Within r2SCAN+rVV10, C19H24N4O2 (P1) is found to have a dE_g/dP of -80.4 meV/GPa, a theoretical volume deformation potential of the band gap a_V of 1.05 eV, a theoretical direct-gap volume deformation potential a_V of 1.07 eV and a hydrostatic bulk modulus of 13.0 GPa.
Cu2MnSnTeSe3 (Cm, No. 8) was studied in r2SCAN+rVV10, where its dE_g/dP equals 30.4 meV/GPa, its theoretical volume deformation potential of the band gap a_V equals -1.82 eV, its theoretical direct-gap volume deformation potential a_V equals -1.82 eV, its d ln μ/d ln V of the magnetic moment μ equals 0.12 and its hydrostatic bulk modulus equals 59.9 GPa.
Within r2SCAN+rVV10, BaHfSe3 (P-1, No. 2) is found to have a dE_g/dP of -171 meV/GPa, a theoretical volume deformation potential of the band gap a_V of 6.41 eV, a theoretical direct-gap volume deformation potential a_V of 6.41 eV and a hydrostatic bulk modulus of 37.4 GPa.
Ge4SeS3 (Pm, No. 6) was studied in r2SCAN+rVV10, where its dE_g/dP equals 13.0 meV/GPa, its theoretical volume deformation potential of the band gap a_V equals -0.27 eV, its theoretical direct-gap volume deformation potential a_V equals -0.12 eV and its hydrostatic bulk modulus equals 21.0 GPa.
La3YS6 (R-3, No. 148) was studied in r2SCAN+rVV10, where its dE_g/dP equals -5.9 meV/GPa, its theoretical volume deformation potential of the band gap a_V equals 0.38 eV, its theoretical direct-gap volume deformation potential a_V equals 0.38 eV and its hydrostatic bulk modulus equals 63.3 GPa.
LiNbO3-type PbZnO3 (R3c) was studied in r2SCAN meta-GGA, where its dE_g/dP equals 8.6 meV/GPa, its theoretical volume deformation potential of the band gap a_V equals -1.26 eV, its theoretical direct-gap volume deformation potential a_V equals -1.26 eV and its hydrostatic bulk modulus equals 146 GPa.
Tl2CO3 (C2/m) was studied in r2SCAN+rVV10, where its dE_g/dP equals -112 meV/GPa, its theoretical volume deformation potential of the band gap a_V equals 2.78 eV, its theoretical direct-gap volume deformation potential a_V equals 2.07 eV and its hydrostatic bulk modulus equals 24.8 GPa.
Within r2SCAN+U, MnTe6O13 (R-3, No. 148) is found to have a dE_g/dP of -27.6 meV/GPa, a theoretical volume deformation potential of the band gap a_V of 1.16 eV, a theoretical direct-gap volume deformation potential a_V of 1.13 eV, a d ln μ/d ln V of the magnetic moment μ of 0.04 and a hydrostatic bulk modulus of 42.0 GPa.
Ba3SrRhO6 (R-3c, No. 167) was studied in r2SCAN meta-GGA, where its dE_g/dP equals -11.2 meV/GPa, its theoretical volume deformation potential of the band gap a_V equals 1.08 eV, its theoretical direct-gap volume deformation potential a_V equals 1.08 eV, its d ln μ/d ln V of the magnetic moment μ equals 0.16 and its hydrostatic bulk modulus equals 95.9 GPa.
Within r2SCAN meta-GGA, Na2LiRhH6 (P-3m1, No. 164) is found to have a dE_g/dP of -73.3 meV/GPa, a theoretical volume deformation potential of the band gap a_V of 1.56 eV, a theoretical direct-gap volume deformation potential a_V of -0.01 eV and a hydrostatic bulk modulus of 21.3 GPa.
BiScO4 (P2/c, No. 13) was studied in r2SCAN meta-GGA, where its dE_g/dP equals 35.8 meV/GPa, its theoretical volume deformation potential of the band gap a_V equals -5.37 eV, its theoretical direct-gap volume deformation potential a_V equals -5.00 eV and its hydrostatic bulk modulus equals 150 GPa.
Within r2SCAN+rVV10, C9H8O4S (P-1, No. 2) is found to have a dE_g/dP of -65.3 meV/GPa, a theoretical volume deformation potential of the band gap a_V of 0.95 eV, a theoretical direct-gap volume deformation potential a_V of 0.96 eV and a hydrostatic bulk modulus of 14.5 GPa.
Within r2SCAN+rVV10, chalcopyrite CdGeAs2 is found to have a dE_g/dP of 87.2 meV/GPa, a theoretical volume deformation potential of the band gap a_V of -5.58 eV, a theoretical direct-gap volume deformation potential a_V of -5.58 eV and a hydrostatic bulk modulus of 64.0 GPa. In experiments on it, the pressure slope of the gap is 93 meV/GPa (chalcopyrite, 300 K, absorption) and the bulk modulus is 70 GPa.
Within r2SCAN+U, La3VO5(OH)3 (P2_1/m, No. 11) is found to have a dE_g/dP of -27.6 meV/GPa, a theoretical volume deformation potential of the band gap a_V of 2.61 eV, a theoretical direct-gap volume deformation potential a_V of 2.53 eV, a d ln μ/d ln V of the magnetic moment μ of 0.28 and a hydrostatic bulk modulus of 94.4 GPa.
AgBi2NbO6 (P21/c) was studied in r2SCAN meta-GGA, where its dE_g/dP equals -19.6 meV/GPa, its theoretical volume deformation potential of the band gap a_V equals 1.30 eV, its theoretical direct-gap volume deformation potential a_V equals 1.65 eV and its hydrostatic bulk modulus equals 66.2 GPa.
CaLa2GeO6 (R-3, No. 148) was studied in r2SCAN meta-GGA, where its dE_g/dP equals 25.2 meV/GPa, its theoretical volume deformation potential of the band gap a_V equals -3.57 eV, its theoretical direct-gap volume deformation potential a_V equals -2.66 eV and its hydrostatic bulk modulus equals 141 GPa.